First-principles data

According to DFT-LDA, B2 TiCo (space group Pm-3m) (+1% biaxial strain in the (110) plane) has a density of states within about 0.2 eV of the Fermi energy of 1.338 states/eV per atom, an average v_F of 3.206 10⁵ m/s and a maximum local spin moment of 0.000 Bohr magnetons.

At the HSE level, SrCa2Cd (space group P4mm) shows a density of states within about 0.2 eV of the Fermi energy of 0.861 states/eV per atom.

According to HSE, tetragonal AlCoIrTa (space group P4mm) has a density of states within about 0.2 eV of the Fermi energy of 0.439 states/eV per atom and an average v_F of 6.339 10⁵ m/s.

According to SCAN+rVV10, HfTaF6 (space group Fm-3m) (on the lattice of HfVF6) (remark: doubtful: a missing or small moment may come from starting with too little spin, or none) has a density of states within about 0.2 eV of the Fermi energy of 0.946 states/eV per atom.